Simulation summary

H-decorated O vacancy near the interface of amorphous La₂O₃ on amorphous HfO₂, depth in a-HfO₂ = 0.5 Å, relative to interface 1 by HSE06 hybrid DFT (remark: one site in one model; a metastable level; the glass itself may hold the carrier; this method missed its lab check) → Et − Ev (+1/0), a-La₂O₃ 4.34 eV, Et − Ev (0/-1), a-La₂O₃ 4.15 eV
S-decorated O vacancy near the interface of amorphous La₂O₃ on amorphous SiO₂, depth in a-La₂O₃ = 1.8 Å, relative to interface 1 by HSE06 hybrid DFT (remark: one site in one model; the passivant doesn't stay bonded at the defect; the defect moves or rebonds away from this site; includes a wider rearrangement of the stack; an unsure charge correction; its depth differs with its charge; this method missed its lab check) → Et − Ev (+6/+2), a-La₂O₃ 2.36 eV